Calculated properties

Calculations on BiLuI₃Br₃ (R3) with at 0 K, r²SCAN+D4 yield a largest linear electro-optic coefficient at constant strain of 2.12 pm/V, a largest product of refractive index cubed and clamped Pockels coefficient of 19.3 pm/V and a clamped n³r/ε in the optimal direction (ε parallel to the applied field) of 2.08 pm/V.

With HSE06, we obtain for BaGaSbO (Pmc21) a calculated band gap E_g of 1.62 eV.

Calculations on GaN₂H₆F₃ (C2/m) with optB86b-vdW yield an enthalpy of formation of -1.23 eV per atom.

With r²SCAN, we obtain for Ni2ZnSi (Fm-3m) an atomic volume of 11.1 Å³/atom.

Experiment gives HgGa2S4 (I-4) a density of 5 g/cm³ (defect chalcopyrite). Calculations on defect chalcopyrite mercury gallium sulfide with r²SCAN+rVV10 yield a crystal density of 4.96 g/cm³ and a crystal binding energy relative to isolated atoms of 3.41 eV per atom.

Calculations on ZnAuSr (Pnma) with r²SCAN+rVV10, for the best-conducting or the mean polarisation yield a lowest plasmon energy (best-conducting or mean polarization) of 8.41 eV.

Calculations on Nb₂Sb₃O₁₁B (P-1) with r²SCAN yield a crystal density of 5.26 g/cm³, an energy above the convex hull of competing phases of 60 meV atom⁻¹ and a crystal binding energy relative to isolated atoms of 5.56 eV per atom.

Calculations on BiBaI (P4/nmm) with r²SCAN, from the optical spectrum yield a free-carrier plasma energy of 4.75 eV.